Calculated properties

DFT-r2SCAN run on diffusion of hydrogen along the Σ5 (310)[001] symmetrical tilt grain boundary in body-centered cubic tungsten (remark: this method missed its lab check) finished: ΔE for moving the solute from its most stable bulk W site to the segregation site (negative = downhill) = -1.03 eV